Calculated properties

r2SCAN on HSE06 geometries run on α-Al2O3 in R-3c, Zn on Al's site next to interstitial H, charge +1, spin 1/2, about C1 symmetry, nucleus: Al with 6 O at 1.84 to 1.95 Å, 1.93 Å from the atom with the most spin (remark: the sign means little, as η is near 1) finished: ²⁷Al CQ = 2.95 MHz
HSE run on wurtzite aluminium nitride in P63mc, substitutional Hf impurity at the Al site, charge 0, spin 1/2, about Cs symmetry, nucleus: Al with 4 N at 1.90 to 1.92 Å, 2.98 Å from the atom with the most spin, mean of 2 alike finished: ²⁷Al CQ = -1.78 MHz, asymmetry parameter of the electric-field-gradient (EFG) tensor = 0.68, Voronoi atomic spin population ρ = 0.121 electrons, s-projected spin magnetization within the atom's PAW sphere = 0.001 electrons, l = 1 component of the spin population in the atom's PAW sphere = 0.014 electrons, d contribution to the site's PAW-sphere spin magnetisation = 0.013 electrons